Simulation summary

[r2SCAN ΔSCF] InGaZnO4 in No. 10, indium–oxygen divacancy (V(In)–V(O)), Ga and Zn ordered in rows, charge -1, on the O site with 1 Zn at 1.98 Å and 3 In at 2.15 to 2.17 Å and the In site with 6 O at 2.15 to 2.21 Å, atom: In with 5 O at 2.08 to 2.23 Å, 2.4 Å from the defect (remark: such values missed their lab check, which had only other elements): core-level In 3d binding-energy shift (relative to the same site in the perfect crystal) = 0.10 eV, core-level In 3d binding-energy shift (relative to the mean over In's sites in the perfect crystal) = 0.07 eV, initial-state part of the In 3d shift (relative to the same site in the perfect crystal) = 0.15 eV, final-state (screening) part of the In 3d shift (relative to the same site in the perfect crystal) = -0.05 eV